Calculated properties

Within HSE, Hg2 Mg1 N4 W1 (space group I-42m, tetragonal) is found to have a calculated smallest direct gap of 2.038 eV.